First-principles data

The (C(O)–Va(O)) defect complex in alpha-aluminium oxide (charge -1, spin 1/2, about C1 symmetry, nucleus: Al with 5 O at 1.85 to 1.99 Å, 3.27 Å from the atom with the most spin) was studied in r2SCAN on HSE06 geometries (remark: the isotropic part lacks core polarization), where its isotropic ²⁷Al hyperfine coupling a equals 204 MHz and its axial ²⁷Al hyperfine coupling b (A∥ = a + 2b) equals 11.9 MHz.

An O atom (bonded to 3 In and 1 Ga; 3.92 Å from the defect) at an O vacancy holding one H (charge -1; as H on metal; the missing O was bonded to 3 In and 1 Ga; nearest metals In at 1.6 Å, In at 1.7 Å, In at 2.5 Å, In at 3.3 Å and In at 3.4 Å) in amorphous phase of In-Ga-Zn-O with 4:1:1 cation stoichiometry was studied in r2SCAN (remark: such values missed their lab check; a learned potential made the glass; it may ionize in a larger cell; metals trap two of the electrons, and in HSE06 such forms are almost never as stable as charge +1), where its quadrupole coupling C_Q of ¹⁷O equals 3.84 MHz and its field-gradient asymmetry η equals 0.41.